Tl4GeS4 (Cc)
functional: a photovoltaic cell's simulation (drift-diffusion, with HSE06's gap and AMSET on r2SCAN's bands)
open-circuit voltage under 405 nm laser illumination: 1.78 V